Computed values

At the transition-state theory on rev-vdW-DF2//r²SCAN+rVV10 level, the reaction C6H6N* + H2O → aniline + OH* at a full inhibitor layer of aniline (bound by aniline + OH* → C6H6N* + H2O; 2.7 per nm²) on a-MoO3 with 4.1 OH/nm² (Mo native oxide model) (1.46 nm² supercell, gas pressure 10 Pa) (remark: r2SCAN+rVV10 missed its lab check on layers' densities and losses; from a constrained structure, not a true saddle; one patch of a glass that a learned potential made; with estimated vibrations) shows a log10 of the site-normalised net rate (s⁻¹) at 150 °C, parallel reactions not considered of 0.4, a log10 of the site-normalised net rate (s⁻¹) at 250 °C, parallel reactions not considered of 0.9, a log10 of the site-normalised net rate (s⁻¹) at 350 °C, parallel reactions not considered of 1.3 and a log10 of the site-normalised net rate (s⁻¹) at 450 °C, parallel reactions not considered of 1.6. According to transition-state theory on ωB97M-V//r²SCAN+rVV10, the reaction pyridine → C5H5N(H)* (in which the surface's O-H bond parts, with what it took from the surface in brackets) on amorphous Ta2O5 with 4.7×10¹⁴ OH/cm² (1.27 nm² supercell, gas pressure 10 Pa) (remark: r2SCAN+rVV10 missed its lab check on sticking probabilities; from a constrained structure, not a true saddle; one patch of a glass that a learned potential made; the product can fall back, so it assumes a further step that takes 1 s; the product isn't quite the equation's; the slab has a lower form; with estimated vibrations) has a log10 of the site-normalised net rate (s⁻¹) at 150 °C, parallel reactions not considered of -5.1, a log10 of the site-normalised net rate (s⁻¹) at 250 °C, parallel reactions not considered of -4.3, a log10 of the site-normalised net rate (s⁻¹) at 350 °C, parallel reactions not considered of -5.2 and a log10 of the site-normalised net rate (s⁻¹) at 450 °C, parallel reactions not considered of -6.3. According to transition-state theory on rev-vdW-DF2//r²SCAN+rVV10, the reaction [C6H6N]* + Ru(cymene)(chd) → [C6H6N]Ru(cymene)* + chd (Ru(cymene)(chd) = (1,3-cyclohexadiene)(p-cymene)ruthenium) at a full inhibitor layer of aniline (bound by aniline → C6H6N* + ½ H2; 1.9 per nm²) on bare ruthenium(0001) (1.57 nm² supercell, gas pressure 10 Pa) (remark: not checked against measurements; a spectator ligand has slipped on or left its metal; from a constrained structure, not a true saddle; with estimated vibrations) has a log10 of the site-normalised net rate (s⁻¹) at 150 °C, parallel reactions not considered of -17.4, a log10 of the site-normalised net rate (s⁻¹) at 250 °C, parallel reactions not considered of -14.6 and a log10 of the site-normalised net rate (s⁻¹) at 350 °C, parallel reactions not considered of -12.7. According to transition-state theory on optB88-vdW//r²SCAN+rVV10, the reaction O-H* + Ta(NMe2)5 → O-Ta(NMe2)4* + HNMe2 (Ta(NMe2)5 = pentakis(dimethylamido)tantalum) on amorphous SiO2 with 4.1×10¹⁴ OH/cm² (1.45 nm² supercell, gas pressure 10 Pa) (remark: r2SCAN+rVV10 missed its lab check on sticking probabilities; a lower path may exist; one patch of a glass that a learned potential made; the slab has a lower form) has a log10 of the site-normalised net rate (s⁻¹) at 150 °C, parallel reactions not considered of 4.1, a log10 of the site-normalised net rate (s⁻¹) at 250 °C, parallel reactions not considered of 4.1, a log10 of the site-normalised net rate (s⁻¹) at 350 °C, parallel reactions not considered of 4.0 and a log10 of the site-normalised net rate (s⁻¹) at 450 °C, parallel reactions not considered of 4.0. At the transition-state theory on r²SCAN+rVV10 level, the reaction C6H6N* + H2 → aniline + H* at a full inhibitor layer of aniline (bound by aniline + OH* → C6H6N* + H2O; 4.2 per nm²) on Cu2O(100) with 5.6 bridging OH/nm² (model of native copper oxide) (1.43 nm² supercell, gas pressure 10 Pa) (remark: this method missed its lab check on layers' densities and losses; a higher saddle may lie on the way; a lower path may exist) shows a log10 of the site-normalised net rate (s⁻¹) at 150 °C, parallel reactions not considered of -15.5, a log10 of the site-normalised net rate (s⁻¹) at 250 °C, parallel reactions not considered of -11.9, a log10 of the site-normalised net rate (s⁻¹) at 350 °C, parallel reactions not considered of -9.4 and a log10 of the site-normalised net rate (s⁻¹) at 450 °C, parallel reactions not considered of -7.7. According to transition-state theory on ωB97M-V//r²SCAN+rVV10, the reaction O-H* + HfCp(NMe2)3 → O-Hf(C5H5)(NMe2)2* + HNMe2 (HfCp(NMe2)3 = (cyclopentadienyl)tris(dimethylamido)hafnium) at a full inhibitor layer of butanethiol (bound by BuSH + OH* → C4H9S* + H2O; 3.3 per nm²), less one molecule per cell, on amorphous HfO2 with 6.7×10¹⁴ OH/cm² (1.19 nm² supercell, gas pressure 10 Pa) (remark: not checked against measurements; an unconfirmed saddle; one patch of a glass that a learned potential made; the separated products may be too high; with estimated vibrations) has a log10 of the site-normalised net rate (s⁻¹) at 150 °C, parallel reactions not considered of 4.1, a log10 of the site-normalised net rate (s⁻¹) at 250 °C, parallel reactions not considered of 3.3 and a log10 of the site-normalised net rate (s⁻¹) at 350 °C, parallel reactions not considered of 2.3. At the transition-state theory on HSE06-D3(BJ)//r²SCAN+rVV10 level, the reaction Mo(CO)6 → Mo(CO)5* + CO at a full inhibitor layer of 1,2,4-triazole (bound by triazole + OH* → C2H2N3* + H2O; 2.7 per nm²) on amorphous Al2O3 with 7.2×10¹⁴ OH/cm² (1.11 nm² supercell, gas pressure 10 Pa) (remark: not checked against measurements; one patch of a glass that a learned potential made; the slab has a lower form; with estimated vibrations) shows a log10 of the site-normalised net rate (s⁻¹) at 150 °C, parallel reactions not considered of -10.2, a log10 of the site-normalised net rate (s⁻¹) at 250 °C, parallel reactions not considered of -8.4 and a log10 of the site-normalised net rate (s⁻¹) at 350 °C, parallel reactions not considered of -7.1. At the transition-state theory on r²SCAN+rVV10 level, the reaction Mo(CO)6 → MoC6O6(NH2)* (in which the surface's Si-N bond parts, with what it took from the surface in brackets) at a full inhibitor layer of CF3COOH (bound by CF3COOH + NH2* → C2O2F3* + NH3; 3.4 per nm²), less one molecule per cell, on amorphous Si3N4, surface groups: 4.3 NH2/nm² + 4.3 NH/nm² (1.16 nm² supercell, gas pressure 10 Pa) (remark: not checked against measurements; its edge-sharing tetrahedra may be unusually reactive; one patch of a glass that a learned potential made; the slab has a lower form; with estimated vibrations) shows a log10 of the site-normalised net rate (s⁻¹) at 150 °C, parallel reactions not considered of -18.0, a log10 of the site-normalised net rate (s⁻¹) at 250 °C, parallel reactions not considered of -14.6 and a log10 of the site-normalised net rate (s⁻¹) at 350 °C, parallel reactions not considered of -12.3. At the transition-state theory on r²SCAN+rVV10 level, the reaction Mo(NMe2)4 → Mo(NMe2)3* + NMe2* (Mo(NMe2)4 = tetrakis(dimethylamido)molybdenum) at a full inhibitor layer of aniline (bound by aniline → C6H6N* + ½ H2; 2.6 per nm²) on bare molybdenum(110) (1.54 nm² supercell, gas pressure 10 Pa) (remark: not checked against measurements; a structure isn't fully relaxed; from a constrained structure, not a true saddle; the final products' energy is unknown; with estimated vibrations) shows a log10 of the site-normalised net rate (s⁻¹) at 150 °C, parallel reactions not considered of -48.1, a log10 of the site-normalised net rate (s⁻¹) at 250 °C, parallel reactions not considered of -40.0 and a log10 of the site-normalised net rate (s⁻¹) at 350 °C, parallel reactions not considered of -34.4. According to transition-state theory on r²SCAN+rVV10, the reaction Ru(tmm)(CO)3 → Ru(tmm)(CO)2* + CO (Ru(tmm)(CO)3 = tricarbonyl(trimethylenemethane)ruthenium) on Si(100)-(2×1):H with one H per dimer atom (1.18 nm² supercell, gas pressure 10 Pa) (remark: this method missed its lab check on sticking probabilities; with estimated vibrations) has a log10 of the site-normalised net rate (s⁻¹) at 150 °C, parallel reactions not considered of -16.0, a log10 of the site-normalised net rate (s⁻¹) at 250 °C, parallel reactions not considered of -12.8, a log10 of the site-normalised net rate (s⁻¹) at 350 °C, parallel reactions not considered of -10.6 and a log10 of the site-normalised net rate (s⁻¹) at 450 °C, parallel reactions not considered of -9.0. According to transition-state theory on r²SCAN+rVV10, the reaction [C6H5N]H* + Mo(NtBu)2(NMe2)2 → [C6H5N]Mo(NtBu)2(NMe2)* + HNMe2 (Mo(NtBu)2(NMe2)2 = bis(tert-butylimido)bis(dimethylamido)molybdenum) at a full inhibitor layer of aniline (bound by aniline → C6H6N* + ½ H2; 4.5 per nm²), less one molecule per cell, on clean TiN(100) (1.78 nm² supercell, gas pressure 10 Pa) (remark: not checked against measurements; an unconfirmed saddle; with estimated vibrations) has a log10 of the site-normalised net rate (s⁻¹) at 150 °C, parallel reactions not considered of -20.8, a log10 of the site-normalised net rate (s⁻¹) at 250 °C, parallel reactions not considered of -17.4 and a log10 of the site-normalised net rate (s⁻¹) at 350 °C, parallel reactions not considered of -15.1. According to transition-state theory on r²SCAN+rVV10, the reaction HfCpCl3 → Hf(C5H5)Cl2* + Cl* (HfCpCl3 = trichloro(cyclopentadienyl)hafnium) at a full inhibitor layer of butanethiol (bound by BuSH → C4H9* + S* + ½ H2; 2.7 per nm²) on bare tungsten(110) (1.48 nm² supercell, gas pressure 10 Pa) (remark: not checked against measurements; no saddle was found; the inhibitors move aside, over an unknown barrier; the product can fall back, so it assumes a further step that takes 1 s; the products lie above the transition state; with estimated vibrations) has a log10 of the site-normalised net rate (s⁻¹) at 150 °C, parallel reactions not considered of -17.9, a log10 of the site-normalised net rate (s⁻¹) at 250 °C, parallel reactions not considered of -17.4 and a log10 of the site-normalised net rate (s⁻¹) at 350 °C, parallel reactions not considered of -16.9. According to transition-state theory on r²SCAN+rVV10, the reaction C4H10O3P* → C4H10O2P* + O* at a full inhibitor layer of butylphosphonic acid (bound by BuPO3H2 → PC4H10O3* + H*; 3.8 per nm²) on pristine C54-TiSi2(001) (simulation cell cross-section 1.57 nm²) (remark: this method missed its lab check on layers' densities and losses; a higher saddle may lie on the way; faster ways of decomposing weren't searched; the product can fall back, so it assumes a further step that takes 1 s; the products may lie far above their lowest places; the slab has a lower form) has a log10 of the site-normalised net rate (s⁻¹) at 150 °C, parallel reactions not considered of -7.2, a log10 of the site-normalised net rate (s⁻¹) at 250 °C, parallel reactions not considered of -3.9, a log10 of the site-normalised net rate (s⁻¹) at 350 °C, parallel reactions not considered of -3.1 and a log10 of the site-normalised net rate (s⁻¹) at 450 °C, parallel reactions not considered of -2.7. According to transition-state theory on rev-vdW-DF2//r²SCAN+rVV10, the reaction O-H* + Hf(MeCp)2Me2 → O-Hf(MeCp)2Me* + CH4 (Hf(MeCp)2Me2 = dimethylbis(methylcyclopentadienyl)hafnium) on hydroxylated monoclinic ZrO2(-111), with 4.5 bridging OH per nm² (1.33 nm² cell, gas at 10 Pa) (remark: this method missed its lab check on sticking probabilities; a lower path may exist) has a log10 of the site-normalised net rate (s⁻¹) at 150 °C, parallel reactions not considered of 2.6, a log10 of the site-normalised net rate (s⁻¹) at 250 °C, parallel reactions not considered of 1.7, a log10 of the site-normalised net rate (s⁻¹) at 350 °C, parallel reactions not considered of 1.0 and a log10 of the site-normalised net rate (s⁻¹) at 450 °C, parallel reactions not considered of 0.6. According to transition-state theory on rev-vdW-DF2//r²SCAN+rVV10, the reaction Hf(NMe2)4 → C8H23HfN4* + H* (by C-H scission; Hf(NMe2)4 = tetrakis(dimethylamido)hafnium) at a full inhibitor layer of diethyl sulfide (bound by Et2S → C4H9S* + ½ H2; 2.7 per nm²), less one molecule per cell, on bare copper(111) (1.48 nm² supercell, gas pressure 10 Pa) (remark: not checked against measurements; assumes that the H is carried off; with estimated vibrations) has a log10 of the site-normalised net rate (s⁻¹) at 150 °C, parallel reactions not considered of -9.8, a log10 of the site-normalised net rate (s⁻¹) at 250 °C, parallel reactions not considered of -9.0 and a log10 of the site-normalised net rate (s⁻¹) at 350 °C, parallel reactions not considered of -8.4.